Calculated properties

PtPdCl$_8$ (Imm2, No. 44) | RPBE | compression modulus: 22 GPa
MgNi$_2$Ga (Fm$\bar{3}$m, No. 225) | PET-OMat-S (machine-learned potential) | compression modulus: 123 GPa
Ba4PbSn5O15 (P4/mmm) | MACE-MPA-0 (machine-learned potential) | compression modulus: 135 GPa
MnCo$_4$Ni$_3$ (P$\bar{4}$m2, No. 115) | PET-OMat-S (machine-learned potential) | compression modulus: 169 GPa
GaB$_3$N$_2$P$_2$ (P3m1, No. 156) | PET-OMat-S (machine-learned potential) | compression modulus: 174 GPa
TiRuPtAl (P4mm) | SevenNet-l3i5 (machine-learned potential) | compression modulus: 241 GPa
Ni$_5$Pd$_3$ (I4/mmm, No. 139) | MACE-MPA-0 (machine-learned potential) | compression modulus: 186 GPa
TaNbCN (C2, No. 5) | SevenNet-l3i5 (machine-learned potential) | compression modulus: 321 GPa
Co$_3$PtSi$_4$ (R3, No. 146) | PET-OMat-S (machine-learned potential) | compression modulus: 207 GPa
delafossite AuAlO$_2$ (R$\bar{3}$m, No. 166) | DFT (PBE) | compression modulus: 170 GPa
CdO (Fm-3m) | DFT (PBEsol) | compression modulus: 146 GPa; vs lab value: bulk modulus 140 GPa
Mg$_2$Hg$_4$S$_3$Te$_3$ (P3m1, No. 156) | PET-OMat-S (machine-learned potential) | compression modulus: 39 GPa
TiMnSi$_2$ (P2$_1$, No. 4) | PET-OMat-S (machine-learned potential) | compression modulus: 138 GPa
CdAg$_6$Cl$_8$ (Fm$\bar{3}$m, No. 225) | PET-OMat-S (machine-learned potential) | compression modulus: 34 GPa
InAs (P63/mmc) | DFT-LDA | compression modulus: 74 GPa; vs lab value: InAs (phase not stated): bulk modulus 57.9 GPa (293 K, from single-crystal elastic constants)
LiAlCo$_4$Se$_8$ (F$\bar{4}$3m, No. 216) | DFT (r2SCAN) | compression modulus: 82 GPa
CsPbI$_3$ (Pm$\bar{3}$m, No. 221), on the lattice of CsPbBr3 | MACE-MPA-0 (machine-learned potential) | compression modulus: 31 GPa; vs lab value: unstrained CsPbI3 (orthorhombic Pnma): bulk modulus 27.7 GPa (298 K, synchrotron XRD)
PdNiGe$_2$ (P2$_1$/c, No. 14) | SevenNet-0 (machine-learned potential) | compression modulus: 117 GPa
hexagonal WSi2 (P6222) | DFT (PBE) | compression modulus: 221 GPa; vs lab value: WSi2 (I4/mmm): bulk modulus 222 GPa
ZrW (Cmmm, No. 65) | PET-OMat-S (machine-learned potential) | compression modulus: 157 GPa
Ag$_2$Hg (I4/mmm, No. 139) | PET-OMAD-S (machine-learned potential) | compression modulus: 92 GPa
ZnSiN$_2$ (P3m1, No. 156) | PET-OMAD-S (machine-learned potential) | compression modulus: 182 GPa
Rb2AuCuO2 (C2/m) | SevenNet-0 (machine-learned potential) | compression modulus: 20 GPa
ordered Cs$_{0.5}$Na$_{0.5}$Cl (Cmcm, No. 63) | PET-MAD-S 1.6 (machine-learned potential) | compression modulus: 20 GPa
PdNiSn$_2$ (Pmc2$_1$, No. 26) | PET-OMat-S (machine-learned potential) | compression modulus: 99 GPa
Pb$_2$Si$_3$ (C2/m, No. 12) | PET-OMat-S (machine-learned potential) | compression modulus: 49 GPa
Sc$_2$InGa$_2$N$_5$ (R$\bar{3}$m, No. 166) | PET-OMat-S (machine-learned potential) | compression modulus: 186 GPa
spinel ZnGa$_2$O$_4$ (Fd$\bar{3}$m, No. 227) | DFT (PBE) | compression modulus: 168 GPa; vs lab value: bulk modulus 233 GPa (spinel)
CuO (Fm-3m) | DFT (PBE) (remark: doubtful) | compression modulus: 178 GPa
SbAl$_5$PAs$_5$ (Cm, No. 8) | MACE-MPA-0 (machine-learned potential) | compression modulus: 70 GPa
Sn2Ge2SeTe3 (Cm) | PET-MAD-S 1.6 (machine-learned potential) | compression modulus: 26 GPa
TiMoRu$_3$Co$_3$ (Pm, No. 6) | SevenNet-l3i5 (machine-learned potential) | compression modulus: 240 GPa